Computed values

aluminum nitride, Ge-for-Al substitution adjacent to a Ti-for-Al substitution, charge +1, spin 1/2, about Cs symmetry, nucleus: Al with 4 N at 1.88 to 1.91 Å, 3.02 Å from the atom with the most spin; DD-PBE0 on HSE06 geometries; quadrupole coupling constant CQ(²⁷Al) -2.23 MHz; N↑ − N↓ in the atom's Voronoi cell 0.005 electrons
corundum (alumina), C-for-O substitution adjacent to a Ga-for-Al substitution, charge -1, spin 1/2, about C1 symmetry, nucleus: Al with 5 O at 1.85 to 2.10 Å and 1 C at 1.98 Å, 1.98 Å from the atom with the most spin; r2SCAN on HSE06 geometries; quadrupole coupling constant CQ(²⁷Al) -10.9 MHz; N↑ − N↓ in the atom's Voronoi cell 0.024 electrons